DFT results

## ordered TiSi0.5Ge0.5O4 (space group Pmma, No. 51), on the lattice of Sn2SiGeO8
HSE06 results
calculated min. direct gap: 2.640 eV